VMoCr2 (P4/mmm) by r²SCAN -> mean imaginary part of the interband dielectric function from 800 to 2500 nm 22
Ba-Zn-Al compound BaZn9Al2 (I4_1/amd, #141) by r²SCAN -> V/N 17.0 Å^3/atom